Calculated properties

Crystal  Symmetry  System  Theory  Formation energy [eV]
TaNbP2  Cm, monoclinic  neutral Vac_Ta (site 1 of 3), 36-atom cell, chemical potentials of the pure elements  PBEsol  4.72